Calculations on a surface Ga atom (bonded to 3 As, and to C of the adsorbate; 0.3 Å below the adsorbate-free surface's top heavy atom) beside intact adsorbed Pt(MeCp)Me3 on clean (110) surface of GaAs (coverage 0.74 per nm²) with r2SCAN+rVV10 (remark: partly dissociated, with a bond stretched by over 18%) yield a min. Ga-As bond distance of 2.46 Å, a longest Ga–As bond of 2.49 Å and a surface–adsorbate Ga–C bond length of 2.15 Å. Calculations on an ordered monolayer of the carboxylic acid C3H6O2 (R-COOH → RCOO* + ½ H2, R = ethyl) on bare Ni(111) (3.85 molecules per nm², 1 per cell) with rev-vdW-DF2 (remark: this kind of calculation missed its lab check) yield a monolayer thickness (top atom of the uncoated surface to top atom of the molecules, excluding H) of 4.3 Å. With HSE06, we obtain for an O vacancy with 2 Y in place of 2 Hf beside it near the interface of monoclinic HfO2(001) on amorphous SiO2 (0.2 Å into the monoclinic HfO2 from interface 1) (remark: one site in one model; the defect moves or rebonds away from this site) a total spin magnetisation in charge state +1 of 1 Bohr magnetons and a highest Hirshfeld atomic spin density, on O, q = +1 of 0.74 Bohr magnetons. Calculations on Pd diffusion along the Σ7 (21-30)[0001] symmetric tilt grain boundary in hcp Ru with r2SCAN (remark: this method missed its lab check; may depend on the cell's width) yield an activation energy difference relative to bulk diffusion, along the easiest direction of -1.84 eV and a lowest grain-boundary diffusion activation energy relative to bulk, including the segregation energy of -2.66 eV. Calculations on an unsupported (001) nanosheet of 6 cation layers taken from the Pbcn polymorph of GeO2 (isostructural with α-PbO2) (indexed on a 4.3 × 5.3 × 4.8 Å cell, 2×1 cell, with 5 H2O taken up on each face per 46 Å² cell) with r2SCAN on r2SCAN+rVV10 geometries (remark: the same calculation in r2SCAN+rVV10 missed its lab check) yield a surface energy γ (mean of both faces, relative to the crystal and free H2O at 0 K) of -0.69 J/m^2 and a ΔE_ads per H2O vs. the bare slab (exothermic if negative) of -1.211 eV. With HSE06, we obtain for interstitial Ni in gamma-InSe in R3m (remark: a lower state may be missing; this method missed its lab check on levels) a luminescence band width at room temperature for capture of a hole by the defect with charge 0 of 0.27 eV. Calculations on an O atom (bonded to 1 In and 3 Zn; 2.78 Å from the defect) at an O vacancy holding two H (charge 0; as two H on metals; the missing O was bonded to 2 In and 2 Zn; nearest metals Zn at 1.8 Å, In at 2.2 Å, In at 2.4 Å, Zn at 2.6 Å and Ga at 3.3 Å) in amorphous indium gallium zinc oxide with an atomic ratio of In:Ga:Zn = 1:1:2 with HSE06 on r2SCAN geometries (remark: such values missed their lab check; a learned potential made the glass) yield a ¹⁷O quadrupolar coupling constant C_Q of 3.11 MHz. With PW6B95-D3(BJ)//ωB97X-D3(BJ), we obtain for the product complex of the gas-phase ligand exchange MoO2(acac)2 + BCl3 → MoO2(acac)Cl + BCl2OC(CH3)(CHC(CH3)(O)) (singlet; acac: acetylacetonate) (remark: not checked against measurements) a ΔH(298 K) relative to separated reactants of -146.7 kJ/mol.